Calculated properties

Calculations on La2CoNi5Cu4 in Cmmm with HSE06 hybrid DFT (remark: doubtful: it includes the strain energy of another functional's geometry) yield a mixing enthalpy with respect to P6/mmm LaNi3Cu2 and P6/mmm LaCo3Cu2 of -40.06 meV per atom.